{"compound": "tetragonal MgTiCu₄Al₂", "space_group": "#123", "method": "DFT-r2SCAN", "colour CIELAB (L*)": 76, "colour CIELAB (a*)": 3, "colour CIELAB (b*)": 0.00, "colour CIELAB (C*)": 3}
{"compound": "orthorhombic BaIrAs₂", "space_group": "#63", "method": "DFT-r2SCAN", "colour CIELAB (L*)": 72, "colour CIELAB (a*)": 0.00, "colour CIELAB (b*)": 1, "colour CIELAB (C*)": 2}
{"compound": "cubic RuRhGaGe", "space_group": "#216", "method": "DFT-r2SCAN", "colour CIELAB (L*)": 77, "colour CIELAB (a*)": -1, "colour CIELAB (b*)": -4, "colour CIELAB (C*)": 4}
{"compound": "orthorhombic SrCaPt₁₀", "space_group": "#47", "method": "DFT-r2SCAN", "colour CIELAB (L*)": 84, "colour CIELAB (a*)": -1, "colour CIELAB (b*)": 3, "colour CIELAB (C*)": 3}
{"compound": "cubic ScHfPtCu", "space_group": "#216", "method": "DFT-r2SCAN", "colour CIELAB (L*)": 66, "colour CIELAB (a*)": 13, "colour CIELAB (b*)": 12, "colour CIELAB (C*)": 18}
{"compound": "Sr4Au2O", "space_group": "I4/mmm", "method": "DFT-r2SCAN", "colour CIELAB (L*)": 79, "colour CIELAB (a*)": -1, "colour CIELAB (b*)": 19, "colour CIELAB (C*)": 19}
{"compound": "Sr2Sb", "space_group": "I4/mmm", "method": "r²SCAN+rVV10", "colour CIELAB (L*)": 63, "colour CIELAB (a*)": -1, "colour CIELAB (b*)": -13, "colour CIELAB (C*)": 13}
{"compound": "cubic MgNiIrSn", "space_group": "#216", "method": "DFT-r2SCAN", "colour CIELAB (L*)": 74, "colour CIELAB (a*)": 1, "colour CIELAB (b*)": 3, "colour CIELAB (C*)": 4}
{"compound": "hexagonal LaRu₃Ga₂", "space_group": "#191", "method": "DFT-r2SCAN", "colour CIELAB (L*)": 79, "colour CIELAB (a*)": 2, "colour CIELAB (b*)": 4, "colour CIELAB (C*)": 5}
{"compound": "Ca2Ir2ZnGe3", "space_group": "Cm", "method": "DFT-r2SCAN", "colour CIELAB (L*)": 76, "colour CIELAB (a*)": 4, "colour CIELAB (b*)": 10, "colour CIELAB (C*)": 11}
{"compound": "InSn3Te4", "space_group": "P4/mmm", "method": "r²SCAN+rVV10", "colour CIELAB (L*)": 86, "colour CIELAB (a*)": 3, "colour CIELAB (b*)": 1, "colour CIELAB (C*)": 3}
{"compound": "rhombohedral PdAlO₂", "space_group": "#166", "method": "DFT-r2SCAN", "colour CIELAB (L*)": 61, "colour CIELAB (a*)": 6, "colour CIELAB (b*)": -1, "colour CIELAB (C*)": 6}
{"compound": "tetragonal ScFePd₆", "space_group": "#123", "method": "DFT-r2SCAN", "colour CIELAB (L*)": 80, "colour CIELAB (a*)": -2, "colour CIELAB (b*)": -7, "colour CIELAB (C*)": 7}
{"compound": "tetragonal BaCrS₂", "space_group": "#129", "method": "DFT-r2SCAN", "colour CIELAB (L*)": 49, "colour CIELAB (a*)": -2, "colour CIELAB (b*)": -4, "colour CIELAB (C*)": 5}
{"compound": "orthorhombic HfZrP₂S₂", "space_group": "#44", "method": "DFT-r2SCAN", "colour CIELAB (L*)": 67, "colour CIELAB (a*)": -2, "colour CIELAB (b*)": -7, "colour CIELAB (C*)": 7}
{"compound": "YHf2N3", "space_group": "P-3m1", "method": "DFT-r2SCAN", "colour CIELAB (L*)": 94, "colour CIELAB (a*)": -10, "colour CIELAB (b*)": 34, "colour CIELAB (C*)": 35}
{"compound": "Cs2Hg2SnCl4", "space_group": "I4/mmm", "method": "r²SCAN+rVV10", "colour CIELAB (L*)": 65, "colour CIELAB (a*)": 12, "colour CIELAB (b*)": 25, "colour CIELAB (C*)": 27}
{"compound": "monoclinic Pt₅Ge", "space_group": "#12", "method": "DFT-r2SCAN", "colour CIELAB (L*)": 85, "colour CIELAB (a*)": -1, "colour CIELAB (b*)": 6, "colour CIELAB (C*)": 6}
{"compound": "tetragonal CaCo₂N₂", "space_group": "#140", "method": "DFT-r2SCAN", "colour CIELAB (L*)": 72, "colour CIELAB (a*)": 0.00, "colour CIELAB (b*)": -5, "colour CIELAB (C*)": 5}
{"compound": "tetragonal Ca₆AgIn₂", "space_group": "#136", "method": "DFT-r2SCAN", "colour CIELAB (L*)": 86, "colour CIELAB (a*)": 1, "colour CIELAB (b*)": 2, "colour CIELAB (C*)": 2}
{"compound": "orthorhombic Ta₆Mo₅Sb", "space_group": "#71", "method": "DFT-r2SCAN", "colour CIELAB (L*)": 80, "colour CIELAB (a*)": 1, "colour CIELAB (b*)": 2, "colour CIELAB (C*)": 2}
{"compound": "CaLa2PdPt2Sn3", "space_group": "Amm2", "method": "DFT-r2SCAN", "colour CIELAB (L*)": 76, "colour CIELAB (a*)": 2, "colour CIELAB (b*)": 4, "colour CIELAB (C*)": 4}
{"compound": "orthorhombic Ti₆IrZn₅", "space_group": "#65", "method": "DFT-r2SCAN", "colour CIELAB (L*)": 79, "colour CIELAB (a*)": -1, "colour CIELAB (b*)": 5, "colour CIELAB (C*)": 5}
{"compound": "cubic VWCrMn", "space_group": "#216", "method": "DFT-r2SCAN", "colour CIELAB (L*)": 81, "colour CIELAB (a*)": 0.00, "colour CIELAB (b*)": -1, "colour CIELAB (C*)": 1}
{"compound": "tetragonal CaIrN", "space_group": "#131", "method": "DFT-r2SCAN", "colour CIELAB (L*)": 72, "colour CIELAB (a*)": 18, "colour CIELAB (b*)": -10, "colour CIELAB (C*)": 20}
{"compound": "tetragonal CaMg₄Sn₅", "space_group": "#123", "method": "DFT-r2SCAN", "colour CIELAB (L*)": 87, "colour CIELAB (a*)": 13, "colour CIELAB (b*)": 11, "colour CIELAB (C*)": 17}
{"compound": "orthorhombic CaCu₂In₅", "space_group": "#71", "method": "DFT-r2SCAN", "colour CIELAB (L*)": 89, "colour CIELAB (a*)": 0.00, "colour CIELAB (b*)": 3, "colour CIELAB (C*)": 3}
{"compound": "tetragonal Mn₂NiAuN", "space_group": "#123", "method": "DFT-r2SCAN", "colour CIELAB (L*)": 76, "colour CIELAB (a*)": -6, "colour CIELAB (b*)": 4, "colour CIELAB (C*)": 7}
{"compound": "tetragonal Ti₄NbIr₅", "space_group": "#123", "method": "DFT-r2SCAN", "colour CIELAB (L*)": 79, "colour CIELAB (a*)": -1, "colour CIELAB (b*)": -1, "colour CIELAB (C*)": 2}
{"compound": "Sr3Ir2Zn3", "space_group": "Cmcm", "method": "DFT-r2SCAN", "colour CIELAB (L*)": 78, "colour CIELAB (a*)": -2, "colour CIELAB (b*)": 0.00, "colour CIELAB (C*)": 2}
{"compound": "cubic Cu₃WSe₄", "space_group": "#215", "method": "DFT-r2SCAN", "colour CIELAB (L*)": 64, "colour CIELAB (a*)": 0.00, "colour CIELAB (b*)": -6, "colour CIELAB (C*)": 6}
{"compound": "tetragonal Sr₂PdAg₃Sn₄", "space_group": "#115", "method": "DFT-r2SCAN", "colour CIELAB (L*)": 78, "colour CIELAB (a*)": 10, "colour CIELAB (b*)": 18, "colour CIELAB (C*)": 20}